Simulation summary

| Crystal | Space group | Theory | Remark | Result |
|---|---|---|---|---|
| orthorhombic GeSi5 | C222, #21 | rSCAN | - | electron effective mass 0.33 electron masses |
| CsB3S5 | P1 | DFT-LDA | doubtful: it includes the strain energy of another functional's geometry | formation energy -0.72 eV per atom |
| monoclinic CuAg2Se | C2/m, #12 | DFT (r2SCAN) | - | volume 18.1 Å³ per atom |
| monoclinic Pd3Se4 | C2/m, #12 | hybrid DFT (HSE06) | - | formation energy -0.33 eV per atom |